Calculated properties

crystal  case  functional  remark  ¹⁷O quadrupolar coupling constant C_Q [MHz]
amorphous Ga2O3  O atom (bonded to 3 Ga; 3.92 Å from the defect) at interstitial H (charge -1; as a hydroxyl; nearest metals Ga at 2.3 Å, Ga at 2.5 Å, Ga at 2.7 Å, Ga at 2.8 Å and Ga at 3.0 Å)  LAK on r²SCAN geometries  such values missed their lab check; a learned potential made the glass; metals trap two of the electrons; includes a lasting rearrangement of the glass  3.86
amorphous oxide with a metal composition of In:Ga:Zn = 2:1:3  O atom (bonded to 2 In, 1 Ga and 1 Zn; to 2 In and 1 Ga without the defect; 3.72 Å from the defect) at interstitial H (charge -1; as a hydroxyl; nearest metals Zn at 2.5 Å, Ga at 2.7 Å, Zn at 2.7 Å, In at 2.9 Å and In at 2.9 Å)  LAK on r²SCAN geometries  such values missed their lab check; a learned potential made the glass; it may ionize in a larger cell; metals trap two of the electrons, and in HSE06 such forms are almost never as stable as charge +1; includes a lasting rearrangement of the glass  3.41
amorphous Ga-Zn oxide (Ga:Zn = 1:1)  O atom (bonded to 2 Ga and 2 Zn; 3.10 Å from the defect) at an O vacancy (charge +2; the missing O was bonded to 1 Ga and 2 Zn; nearest metals Zn at 1.9 Å, Ga at 2.4 Å, Zn at 2.4 Å, Ga at 2.7 Å and Zn at 2.8 Å)  HSE06 on r²SCAN geometries  such values missed their lab check; a learned potential made the glass  -2.30
amorphous oxide with a metal composition of In:Ga:Zn = 10:1:1  O atom (bonded to 3 In at 2.02 to 2.05 Å), defect-free quenched configuration #7  r²SCAN with semicore states  such values missed their lab check; a learned potential made the glass  3.55
indium gallium oxide (amorphous, 1 In per 1 Ga)  O atom (bonded to 1 In and 2 Ga at 1.86 to 2.20 Å), defect-free quenched configuration #8  r²SCAN with semicore states  such values missed their lab check; a learned potential made the glass  4.51
amorphous In-Ga-Zn oxide (In:Ga:Zn = 5:1:6)  O atom (bonded to 2 In and 2 Zn at 2.00 to 2.10 Å), defect-free, quenched sample 5  r²SCAN with semicore states  such values missed their lab check; a learned potential made the glass  3.05
indium gallium oxide (amorphous, 1 In per 5 Ga)  O atom (bonded to 3 Ga at 1.84 to 1.88 Å) (the higher in coupling of 2 such), defect-free quenched configuration #6  LAK on r²SCAN geometries  such values missed their lab check; a learned potential made the glass  5.83
amorphous oxide with a metal composition of In:Ga:Zn = 5:1:3  O atom (bonded to 2 In and 2 Zn at 2.04 to 2.14 Å), defect-free quenched configuration #6  LAK on r²SCAN geometries  such values missed their lab check; a learned potential made the glass  4.22